1. GaCoHf4 (F-43m): r2SCAN ratio of the second-largest to the largest principal plasma energy 1, solar absorptance of a flat surface 43 %, visible light transmission (VLT) at 200 nm film thickness 0.00 %, quasi-static Q_LSPR (−ε1/ε2) at 555 nm 0.00, optical reflectance for 555 nm light 51 %, polarization contrast in reflectance at 555 nm 0 points
2. Th3In (Pm-3m): r2SCAN ratio of the second-largest to the largest principal plasma energy 1, solar absorptance of a flat surface 28 %, visible light transmission (VLT) at 10 nm film thickness 12 %, quasi-static Q_LSPR (−ε1/ε2) at 532 nm 0.67, optical reflectance for 532 nm light 71 %, polarization contrast in reflectance at 532 nm 0 points
3. GaY4N3 (P63/mmc): r2SCAN ratio of the second-largest to the largest principal plasma energy 1, solar absorptance of a flat surface 57 %, visible light transmission (VLT) at 10 nm film thickness 57 %, quasi-static Q_LSPR (−ε1/ε2) at 633 nm 0.00, optical reflectance for 633 nm light 35 %, polarization contrast in reflectance at 633 nm 13 points
4. MnMoV6 (R-3m): r2SCAN ratio of the second-largest to the largest principal plasma energy 0.93, solar absorptance of a flat surface 35 %, visible light transmission (VLT) at 10 nm film thickness 17 %, quasi-static Q_LSPR (−ε1/ε2) at 633 nm 0.07, optical reflectance for 633 nm light 59 %, polarization contrast in reflectance at 633 nm 1 points
5. SnCoTh (P-62m): r2SCAN ratio of the second-largest to the largest principal plasma energy 0.54, solar absorptance of a flat surface 44 %, visible light transmission (VLT) at 200 nm film thickness 0.00 %, quasi-static Q_LSPR (−ε1/ε2) at 555 nm 0.00, optical reflectance for 555 nm light 53 %, polarization contrast in reflectance at 555 nm 3 points
6. Ti5NbC3 (C2/m): r2SCAN ratio of the second-largest to the largest principal plasma energy 0.93, solar absorptance of a flat surface 50 %, visible light transmission (VLT) at 10 nm film thickness 28 %, quasi-static Q_LSPR (−ε1/ε2) at 633 nm 0.00, optical reflectance for 633 nm light 44 %, polarization contrast in reflectance at 633 nm 11 points
7. FeCr4Hf9 (P63/mmc): r2SCAN ratio of the second-largest to the largest principal plasma energy 0.74, solar absorptance of a flat surface 42 %, visible light transmission (VLT) at 200 nm film thickness 0.00 %, quasi-static Q_LSPR (−ε1/ε2) at 555 nm 0.06, optical reflectance for 555 nm light 55 %, polarization contrast in reflectance at 555 nm 3 points
8. Cu2AsS4 (I-42m): r2SCAN+rVV10 ratio of the second-largest to the largest principal plasma energy 1, solar absorptance of a flat surface 70 %, visible light transmission (VLT) at 10 nm film thickness 69 %, quasi-static Q_LSPR (−ε1/ε2) at 633 nm 0.00, optical reflectance for 633 nm light 26 %, polarization contrast in reflectance at 633 nm 3 points
9. Bi2CoY6 (Imm2): r2SCAN+rVV10 ratio of the second-largest to the largest principal plasma energy 0.90, solar absorptance of a flat surface 53 %, visible light transmission (VLT) at 10 nm film thickness 36 %, quasi-static Q_LSPR (−ε1/ε2) at 633 nm 0.00, optical reflectance for 633 nm light 45 %, polarization contrast in reflectance at 633 nm 2 points
10. RhMnSi (Pnma): r2SCAN ratio of the second-largest to the largest principal plasma energy 0.89, solar absorptance of a flat surface 48 %, visible light transmission (VLT) at 10 nm film thickness 23 %, quasi-static Q_LSPR (−ε1/ε2) at 633 nm 0.00, optical reflectance for 633 nm light 53 %, polarization contrast in reflectance at 633 nm 7 points
11. GaHf3O (Cmcm): r2SCAN ratio of the second-largest to the largest principal plasma energy 0.61, solar absorptance of a flat surface 46 %, visible light transmission (VLT) at 200 nm film thickness 0.00 %, quasi-static Q_LSPR (−ε1/ε2) at 555 nm 0.00, optical reflectance for 555 nm light 46 %, polarization contrast in reflectance at 555 nm 9 points
12. YRhGe2 (Immm): r2SCAN ratio of the second-largest to the largest principal plasma energy 0.46, solar absorptance of a flat surface 49 %, visible light transmission (VLT) at 10 nm film thickness 27 %, quasi-static Q_LSPR (−ε1/ε2) at 800 nm 0.00, optical reflectance for 800 nm light 48 %, polarization contrast in reflectance at 800 nm 16 points